Relaxed structures from a DFT study of interstitial Ni at the threading edge (a-type) dislocation in GaN (P63mc)

They can include metastable forms and reference structures, such as a clean host or a free molecule. Learned potentials proposed many of the starting structures, and made any amorphous part.

The defect in the dipole's cell (Ga340N340Ni), relaxed in r2SCAN:
681
Lattice="27.1075 0 -0.0001 1.6682 27.6389 -0.0003 0 0 10.3674" pbc="T T T"
Ga 16.043 0.34 0
Ga 12.648 0.538 0
Ga 18.034 8.443 -0.001
Ga 21.157 8.378 -0.001
Ga 19.64 11.188 0.003
Ga 22.708 11.152 0.002
Ga 25.768 11.238 -0.001
Ga 16.611 11.337 0
Ga 21.183 13.923 0.006
Ga 24.224 13.954 0.002
Ga 18.181 14.086 0.003
Ga 15.199 14.298 -0.001
Ga 22.701 16.639 0.01
Ga 19.744 16.807 0.017
Ga 16.782 17.055 0.005
Ga 13.78 17.25 0.001
Ga 18.458 19.791 0.012
Ga 15.429 19.981 0.002
Ga 12.335 20.11 0
Ga 20.65 22.411 0.014
Ga 17.341 22.637 0.015
Ga 14.081 22.801 0
Ga 22.751 25.05 0.006
Ga 19.303 25.207 0.014
Ga 15.902 25.413 0
Ga 21.333 19.49 0.072
N 21.158 8.383 1.949
N 24.292 8.406 1.947
N 18.033 8.452 1.949
N 27.405 8.524 1.945
N 14.945 8.601 1.946
N 3.335 8.74 1.937
N 11.933 8.815 1.934
N 6.162 9.149 1.89
N 9.118 9.199 1.884
N 19.646 11.203 1.943
N 22.707 11.165 1.942
N 25.76 11.254 1.94
N 16.618 11.356 1.943
N 1.657 11.462 1.936
N 13.627 11.561 1.938
N 4.588 11.777 1.922
N 10.693 11.835 1.921
N 7.635 11.927 1.916
N 21.188 13.943 1.937
N 24.216 13.973 1.934
N 18.19 14.107 1.942
N 27.203 14.185 1.934
N 15.21 14.321 1.942
N 3.059 14.464 1.932
N 12.232 14.537 1.935
N 6.099 14.63 1.93
N 9.182 14.652 1.931
N 22.707 16.664 1.929
N 19.743 16.833 1.944
N 25.662 16.884 1.924
N 16.783 17.08 1.945
N 1.516 17.176 1.934
N 4.555 17.348 1.936
N 13.784 17.269 1.942
N 7.641 17.417 1.937
N 10.732 17.389 1.939
N 24.09 19.536 1.89
N 21.33 19.577 1.937
N 18.434 19.818 1.942
N 26.996 19.876 1.928
N 15.414 19.993 1.944
N 2.946 20.054 1.936
N 12.329 20.117 1.945
N 6.063 20.151 1.941
N 9.202 20.172 1.944
N 20.571 22.455 1.903
N 24.879 22.457 1.933
N 28.194 22.676 1.938
N 4.354 22.823 1.947
N 19.434 0.158 1.966
N 22.783 0.153 1.966
N 16.039 0.321 1.965
N 26.194 0.31 1.96
N 2.5 0.5 1.961
N 12.647 0.51 1.964
N 5.9 0.672 1.967
N 9.261 0.68 1.968
N 17.809 2.929 1.962
N 21.121 2.874 1.96
N 24.439 2.912 1.96
N 0.708 3.052 1.96
N 14.449 3.081 1.962
N 4.126 3.249 1.965
N 11.045 3.281 1.967
N 7.589 3.455 1.98
N 19.512 5.63 1.956
N 22.763 5.615 1.956
N 16.249 5.723 1.958
N 26.036 5.681 1.957
N 2.255 5.836 1.961
N 12.937 5.891 1.961
N 5.673 6.106 1.972
N 9.524 6.166 1.971
N 17.322 22.626 1.963
N 14.073 22.792 1.955
N 7.602 22.896 1.951
N 10.838 22.886 1.953
N 22.77 24.999 1.979
N 19.282 25.209 1.976
N 26.253 25.204 1.959
N 2.559 25.406 1.955
N 15.895 25.391 1.962
N 5.919 25.561 1.957
N 9.237 25.616 1.96
N 12.55 25.554 1.961
Ga 18.955 21.625 2.525
Ga 19.455 2.013 2.589
Ga 22.782 2.01 2.589
Ga 26.155 2.15 2.589
Ga 16.094 2.157 2.591
Ga 2.455 2.337 2.592
Ga 12.707 2.35 2.593
Ga 5.887 2.528 2.596
Ga 9.29 2.539 2.596
Ga 21.132 4.718 2.59
Ga 17.859 4.774 2.59
Ga 24.411 4.756 2.589
Ga 0.626 4.887 2.59
Ga 14.55 4.917 2.59
Ga 4.018 5.082 2.596
Ga 11.167 5.119 2.594
Ga 7.578 5.317 2.634
Ga 19.574 7.472 2.593
Ga 22.732 7.456 2.592
Ga 25.888 7.519 2.592
Ga 16.437 7.562 2.593
Ga 1.903 7.658 2.593
Ga 13.345 7.714 2.592
Ga 4.934 7.87 2.594
Ga 10.345 7.921 2.591
Ga 21.166 10.218 2.594
Ga 24.259 10.24 2.593
Ga 18.088 10.29 2.595
Ga 15.054 10.444 2.592
Ga 27.326 10.36 2.592
Ga 3.229 10.578 2.588
Ga 12.062 10.653 2.587
Ga 6.147 10.943 2.587
Ga 9.145 10.982 2.585
Ga 19.647 13.03 2.595
Ga 22.709 12.988 2.593
Ga 25.764 13.079 2.591
Ga 16.638 13.196 2.593
Ga 1.659 13.299 2.586
Ga 13.653 13.404 2.588
Ga 4.622 13.589 2.588
Ga 10.68 13.644 2.589
Ga 7.646 13.724 2.588
Ga 21.181 15.753 2.593
Ga 24.234 15.782 2.594
Ga 18.197 15.941 2.593
Ga 27.223 16.013 2.584
Ga 15.226 16.165 2.59
Ga 3.083 16.29 2.586
Ga 6.115 16.447 2.588
Ga 12.227 16.362 2.59
Ga 9.181 16.469 2.589
Ga 22.65 18.46 2.579
Ga 19.838 18.683 2.585
Ga 25.636 18.694 2.581
Ga 16.876 18.925 2.59
Ga 1.473 19.007 2.585
Ga 13.839 19.103 2.59
Ga 4.531 19.175 2.586
Ga 7.639 19.244 2.588
Ga 10.753 19.217 2.589
Ga 26.653 21.68 2.572
Ga 15.655 21.818 2.578
Ga 2.769 21.876 2.577
Ga 12.431 21.947 2.586
Ga 5.999 21.98 2.583
Ga 9.218 22.003 2.586
Ga 20.946 24.167 2.568
Ga 24.573 24.283 2.584
Ga 17.539 24.449 2.579
Ga 28.018 24.498 2.581
Ga 14.184 24.625 2.586
Ga 4.277 24.654 2.584
Ga 7.591 24.732 2.587
Ga 10.88 24.722 2.587
Ga 22.766 26.883 2.588
Ga 19.364 27.032 2.588
Ga 26.192 27.047 2.585
Ga 2.503 27.239 2.587
Ga 15.969 27.225 2.589
Ga 5.9 27.402 2.589
Ga 12.59 27.398 2.59
Ga 9.249 27.462 2.59
Ga 7.655 8.44 2.715
Ga 23.612 21.197 2.665
N 21.134 4.731 4.548
N 17.862 4.786 4.549
N 24.411 4.773 4.548
N 0.622 4.911 4.548
N 19.577 7.47 4.54
N 22.731 7.457 4.54
N 25.882 7.52 4.537
N 16.447 7.556 4.538
N 1.887 7.652 4.532
N 13.369 7.699 4.532
N 4.904 7.847 4.522
N 10.385 7.892 4.519
N 7.662 8.148 4.51
N 21.166 10.209 4.536
N 24.262 10.231 4.535
N 18.084 10.275 4.536
N 27.332 10.347 4.532
N 15.05 10.424 4.534
N 3.24 10.559 4.527
N 12.057 10.632 4.527
N 6.165 10.898 4.505
N 9.134 10.942 4.501
N 19.64 13.012 4.532
N 22.713 12.976 4.53
N 25.774 13.069 4.53
N 16.627 13.174 4.534
N 1.677 13.279 4.527
N 13.64 13.38 4.531
N 4.64 13.565 4.52
N 10.667 13.62 4.521
N 7.649 13.703 4.516
N 21.179 15.731 4.524
N 24.236 15.778 4.524
N 18.185 15.915 4.532
N 27.234 15.997 4.523
N 15.216 16.141 4.535
N 3.096 16.271 4.526
N 12.218 16.343 4.531
N 6.122 16.432 4.526
N 9.178 16.454 4.527
N 22.652 18.455 4.514
N 19.807 18.627 4.531
N 25.627 18.685 4.508
N 16.87 18.899 4.539
N 1.469 18.993 4.529
N 13.838 19.088 4.539
N 4.531 19.166 4.532
N 7.638 19.237 4.534
N 10.751 19.208 4.536
N 23.542 21.295 4.52
N 18.877 21.603 4.52
N 26.657 21.693 4.529
N 15.648 21.815 4.545
N 2.772 21.882 4.537
N 12.432 21.949 4.545
N 6 21.986 4.541
N 9.219 22.008 4.543
N 28.021 24.525 4.547
N 4.277 24.676 4.547
N 7.591 24.749 4.549
N 19.455 2.03 4.555
N 22.784 2.031 4.554
N 16.098 2.178 4.555
N 26.159 2.183 4.551
N 2.457 2.372 4.555
N 12.707 2.379 4.558
N 5.889 2.552 4.565
N 9.289 2.56 4.566
N 14.559 4.933 4.55
N 4.015 5.11 4.558
N 11.174 5.142 4.558
N 7.584 5.328 4.591
N 20.983 24.198 4.561
N 24.594 24.314 4.551
N 17.539 24.473 4.555
N 14.184 24.643 4.552
N 10.88 24.737 4.55
N 22.771 26.898 4.564
N 19.374 27.05 4.56
N 26.2 27.085 4.55
N 2.507 27.275 4.55
N 15.969 27.254 4.555
N 5.903 27.43 4.554
N 12.588 27.421 4.557
N 9.25 27.483 4.556
Ga 24.051 19.559 5.135
Ga 24.905 22.473 5.129
Ga 19.433 0.178 5.182
Ga 22.786 0.179 5.177
Ga 16.042 0.339 5.185
Ga 26.199 0.35 5.179
Ga 2.504 0.537 5.181
Ga 12.648 0.538 5.183
Ga 5.903 0.696 5.182
Ga 9.263 0.7 5.182
Ga 17.808 2.948 5.18
Ga 21.12 2.891 5.18
Ga 24.441 2.937 5.179
Ga 0.709 3.086 5.179
Ga 14.452 3.104 5.181
Ga 4.128 3.284 5.18
Ga 11.047 3.312 5.18
Ga 7.591 3.466 5.182
Ga 19.513 5.638 5.179
Ga 22.761 5.625 5.179
Ga 16.254 5.73 5.177
Ga 26.032 5.695 5.177
Ga 2.249 5.851 5.173
Ga 12.946 5.899 5.171
Ga 5.676 6.131 5.17
Ga 9.522 6.197 5.167
Ga 18.035 8.444 5.183
Ga 21.157 8.38 5.183
Ga 24.291 8.402 5.182
Ga 27.401 8.515 5.182
Ga 14.953 8.585 5.182
Ga 3.33 8.721 5.181
Ga 11.945 8.791 5.178
Ga 6.199 9.093 5.161
Ga 9.095 9.144 5.156
Ga 19.641 11.191 5.186
Ga 22.708 11.156 5.185
Ga 25.766 11.244 5.184
Ga 16.611 11.338 5.184
Ga 1.668 11.443 5.179
Ga 13.62 11.538 5.18
Ga 4.612 11.749 5.174
Ga 10.678 11.807 5.174
Ga 7.639 11.903 5.172
Ga 21.184 13.93 5.186
Ga 24.218 13.969 5.186
Ga 18.181 14.088 5.186
Ga 27.218 14.167 5.179
Ga 15.198 14.297 5.182
Ga 3.08 14.441 5.178
Ga 12.218 14.515 5.181
Ga 6.11 14.613 5.178
Ga 9.179 14.636 5.179
Ga 22.691 16.677 5.186
Ga 19.742 16.81 5.18
Ga 25.666 16.872 5.177
Ga 16.779 17.055 5.185
Ga 1.526 17.154 5.177
Ga 13.778 17.249 5.184
Ga 4.564 17.334 5.18
Ga 7.644 17.407 5.18
Ga 10.729 17.376 5.183
Ga 18.456 19.787 5.178
Ga 26.98 19.864 5.17
Ga 2.941 20.046 5.178
Ga 15.425 19.979 5.187
Ga 6.063 20.149 5.18
Ga 12.333 20.11 5.184
Ga 9.204 20.169 5.182
Ga 20.465 22.456 5.247
Ga 17.318 22.638 5.168
Ga 28.204 22.691 5.168
Ga 4.358 22.837 5.176
Ga 14.078 22.801 5.18
Ga 7.605 22.907 5.18
Ga 10.842 22.894 5.181
Ga 22.776 25.016 5.182
Ga 19.29 25.212 5.186
Ga 26.262 25.249 5.177
Ga 2.564 25.442 5.178
Ga 15.898 25.415 5.183
Ga 5.923 25.585 5.18
Ga 9.241 25.634 5.181
Ga 12.553 25.573 5.182
Ga 21.295 19.525 5.317
N 22.785 0.15 7.147
N 16.046 0.305 7.149
N 26.197 0.313 7.144
N 2.501 0.501 7.145
N 12.649 0.508 7.148
N 17.81 2.925 7.145
N 21.12 2.871 7.144
N 24.439 2.911 7.143
N 0.708 3.053 7.144
N 14.452 3.076 7.146
N 4.126 3.249 7.149
N 19.512 5.629 7.14
N 22.762 5.615 7.139
N 16.25 5.721 7.142
N 26.036 5.682 7.14
N 2.255 5.837 7.144
N 12.938 5.89 7.145
N 21.158 8.384 7.132
N 24.292 8.407 7.131
N 18.033 8.452 7.132
N 27.403 8.527 7.129
N 14.946 8.602 7.13
N 3.335 8.741 7.121
N 11.933 8.814 7.118
N 6.162 9.149 7.074
N 9.119 9.2 7.068
N 19.646 11.205 7.126
N 22.707 11.168 7.125
N 25.756 11.262 7.124
N 16.62 11.36 7.127
N 1.656 11.464 7.12
N 13.628 11.562 7.122
N 4.588 11.778 7.106
N 10.694 11.836 7.104
N 7.635 11.928 7.1
N 21.189 13.946 7.118
N 24.204 13.995 7.118
N 18.198 14.116 7.126
N 27.2 14.187 7.117
N 15.213 14.323 7.125
N 3.057 14.465 7.116
N 12.234 14.538 7.118
N 6.098 14.63 7.114
N 9.183 14.652 7.114
N 22.676 16.717 7.106
N 19.761 16.846 7.116
N 25.654 16.884 7.108
N 16.794 17.077 7.126
N 1.51 17.176 7.118
N 4.553 17.348 7.119
N 13.791 17.269 7.125
N 7.642 17.417 7.121
N 10.735 17.389 7.123
N 24.032 19.504 7.062
N 18.516 19.796 7.124
N 26.967 19.875 7.113
N 15.449 19.988 7.131
N 2.937 20.052 7.121
N 12.341 20.115 7.13
N 6.061 20.15 7.126
N 9.205 20.171 7.128
N 20.531 22.421 7.127
N 24.955 22.484 7.098
N 17.306 22.626 7.127
N 28.209 22.677 7.128
N 4.358 22.822 7.132
N 14.071 22.791 7.136
N 7.603 22.895 7.135
N 10.838 22.885 7.136
N 26.262 25.213 7.144
N 2.562 25.409 7.139
N 15.897 25.388 7.145
N 5.92 25.561 7.141
N 9.238 25.615 7.144
N 12.551 25.553 7.144
N 19.435 0.149 7.151
N 5.9 0.672 7.151
N 9.261 0.679 7.152
N 11.046 3.28 7.15
N 7.589 3.455 7.163
N 5.673 6.107 7.156
N 9.525 6.165 7.155
N 22.778 24.983 7.157
N 19.303 25.168 7.15
Ni 21.34 20.706 7.42
Ga 23.673 21.239 7.704
Ga 19.454 2.008 7.774
Ga 22.781 2.009 7.772
Ga 16.098 2.149 7.775
Ga 26.156 2.152 7.773
Ga 2.455 2.338 7.776
Ga 12.708 2.349 7.777
Ga 5.888 2.528 7.78
Ga 9.29 2.538 7.78
Ga 21.132 4.717 7.774
Ga 17.859 4.771 7.774
Ga 24.411 4.756 7.773
Ga 0.627 4.888 7.774
Ga 14.552 4.915 7.774
Ga 4.018 5.082 7.78
Ga 11.168 5.118 7.778
Ga 7.578 5.317 7.817
Ga 19.574 7.472 7.777
Ga 22.732 7.456 7.776
Ga 25.888 7.52 7.776
Ga 16.437 7.562 7.776
Ga 1.902 7.66 7.777
Ga 13.346 7.713 7.776
Ga 4.933 7.87 7.777
Ga 10.345 7.921 7.774
Ga 21.167 10.219 7.778
Ga 24.258 10.242 7.777
Ga 18.088 10.29 7.778
Ga 15.056 10.446 7.776
Ga 27.322 10.364 7.775
Ga 3.228 10.579 7.771
Ga 12.063 10.653 7.77
Ga 6.147 10.944 7.77
Ga 9.146 10.983 7.768
Ga 19.649 13.03 7.779
Ga 22.709 12.99 7.778
Ga 25.755 13.091 7.773
Ga 16.643 13.2 7.776
Ga 1.656 13.3 7.77
Ga 13.656 13.405 7.772
Ga 4.621 13.59 7.771
Ga 10.681 13.644 7.772
Ga 7.647 13.725 7.771
Ga 21.186 15.747 7.78
Ga 24.211 15.811 7.776
Ga 18.206 15.947 7.782
Ga 27.216 16.014 7.769
Ga 15.232 16.165 7.776
Ga 3.079 16.291 7.77
Ga 6.114 16.447 7.772
Ga 12.232 16.364 7.774
Ga 9.183 16.469 7.773
Ga 22.552 18.513 7.776
Ga 19.908 18.65 7.797
Ga 25.605 18.686 7.761
Ga 16.907 18.909 7.781
Ga 1.457 19.008 7.765
Ga 13.856 19.102 7.774
Ga 4.526 19.175 7.769
Ga 7.639 19.243 7.771
Ga 10.759 19.217 7.773
Ga 18.822 21.617 7.803
Ga 26.67 21.685 7.758
Ga 15.637 21.818 7.774
Ga 2.775 21.875 7.765
Ga 12.429 21.947 7.772
Ga 6.001 21.98 7.768
Ga 9.219 22.003 7.771
Ga 20.976 24.2 7.793
Ga 24.594 24.288 7.765
Ga 17.533 24.45 7.773
Ga 28.023 24.5 7.764
Ga 14.182 24.624 7.772
Ga 4.278 24.654 7.768
Ga 7.591 24.731 7.77
Ga 10.88 24.721 7.772
Ga 22.773 26.882 7.77
Ga 19.371 27.015 7.776
Ga 26.197 27.052 7.77
Ga 2.505 27.241 7.771
Ga 15.969 27.223 7.775
Ga 5.901 27.403 7.773
Ga 12.59 27.397 7.774
Ga 9.25 27.462 7.774
Ga 7.655 8.441 7.899
N 21.867 21.14 9.475
N 23.44 21.23 9.617
N 19.453 2.035 9.738
N 22.787 2.035 9.737
N 16.096 2.179 9.737
N 26.158 2.181 9.735
N 2.456 2.37 9.739
N 12.707 2.379 9.741
N 5.889 2.551 9.749
N 9.288 2.56 9.75
N 21.134 4.732 9.732
N 17.862 4.787 9.732
N 24.412 4.774 9.731
N 0.622 4.91 9.732
N 14.558 4.934 9.733
N 4.015 5.109 9.742
N 11.173 5.142 9.742
N 19.577 7.47 9.724
N 22.731 7.456 9.723
N 25.883 7.519 9.721
N 16.446 7.556 9.721
N 1.887 7.651 9.715
N 13.368 7.699 9.715
N 4.904 7.847 9.706
N 10.385 7.892 9.702
N 7.662 8.148 9.693
N 21.165 10.207 9.72
N 24.263 10.229 9.718
N 18.083 10.274 9.719
N 27.334 10.345 9.715
N 15.05 10.424 9.717
N 3.241 10.559 9.71
N 12.057 10.632 9.71
N 6.166 10.899 9.689
N 9.134 10.942 9.685
N 19.638 13.008 9.716
N 22.713 12.97 9.714
N 25.78 13.06 9.71
N 16.626 13.173 9.717
N 1.678 13.278 9.71
N 13.64 13.381 9.715
N 4.64 13.566 9.704
N 10.667 13.621 9.704
N 7.65 13.703 9.699
N 21.175 15.72 9.707
N 24.247 15.754 9.702
N 18.189 15.913 9.716
N 27.237 15.995 9.706
N 15.218 16.141 9.719
N 3.096 16.272 9.709
N 12.219 16.344 9.714
N 6.122 16.433 9.709
N 9.178 16.455 9.711
N 22.7 18.382 9.68
N 19.799 18.611 9.707
N 25.635 18.68 9.685
N 16.874 18.896 9.718
N 1.464 18.996 9.709
N 13.84 19.089 9.72
N 4.528 19.168 9.715
N 7.637 19.238 9.717
N 10.752 19.209 9.719
N 18.875 21.608 9.739
N 26.566 21.684 9.723
N 15.653 21.82 9.733
N 2.744 21.881 9.725
N 5.991 21.986 9.726
N 9.216 22.008 9.727
N 12.432 21.95 9.729
N 20.983 24.269 9.743
N 24.565 24.305 9.735
N 17.542 24.473 9.738
N 28.008 24.518 9.729
N 14.184 24.643 9.736
N 4.272 24.673 9.731
N 7.589 24.748 9.732
N 10.879 24.737 9.734
N 22.776 26.92 9.743
N 19.368 27.054 9.741
N 26.194 27.081 9.736
N 2.503 27.271 9.735
N 15.968 27.254 9.739
N 5.901 27.428 9.738
N 12.588 27.421 9.74
N 9.249 27.483 9.74
N 7.584 5.327 9.775
Ga 6.199 9.093 10.345
Ga 9.095 9.144 10.34
Ga 24.058 19.492 10.346
Ga 19.427 0.184 10.364
Ga 22.786 0.187 10.364
Ga 26.197 0.348 10.364
Ga 2.502 0.534 10.365
Ga 5.902 0.695 10.366
Ga 9.263 0.7 10.366
Ga 17.806 2.95 10.364
Ga 21.12 2.893 10.363
Ga 24.442 2.939 10.363
Ga 0.708 3.085 10.364
Ga 14.451 3.104 10.364
Ga 4.128 3.283 10.364
Ga 11.046 3.312 10.364
Ga 7.59 3.466 10.366
Ga 19.513 5.638 10.363
Ga 22.762 5.625 10.363
Ga 16.254 5.731 10.361
Ga 26.033 5.695 10.361
Ga 2.249 5.85 10.357
Ga 12.945 5.9 10.355
Ga 5.676 6.131 10.353
Ga 9.521 6.197 10.351
Ga 24.291 8.401 10.366
Ga 27.402 8.513 10.365
Ga 14.952 8.585 10.365
Ga 3.33 8.721 10.364
Ga 11.945 8.792 10.362
Ga 1.669 11.442 10.363
Ga 13.62 11.538 10.363
Ga 4.612 11.749 10.358
Ga 10.678 11.808 10.358
Ga 7.639 11.903 10.356
Ga 27.219 14.164 10.363
Ga 3.08 14.442 10.361
Ga 12.219 14.515 10.364
Ga 6.11 14.614 10.361
Ga 9.179 14.636 10.362
Ga 25.665 16.86 10.361
Ga 1.526 17.155 10.361
Ga 4.563 17.335 10.363
Ga 7.644 17.408 10.364
Ga 10.729 17.377 10.366
Ga 26.976 19.859 10.36
Ga 2.937 20.045 10.362
Ga 6.061 20.148 10.364
Ga 9.203 20.169 10.365
Ga 24.824 22.485 10.359
Ga 28.165 22.686 10.353
Ga 4.345 22.835 10.361
Ga 7.601 22.906 10.363
Ga 10.841 22.894 10.365
Ga 26.252 25.244 10.363
Ga 2.557 25.436 10.362
Ga 5.92 25.583 10.363
Ga 9.24 25.633 10.365
Ga 12.553 25.573 10.366
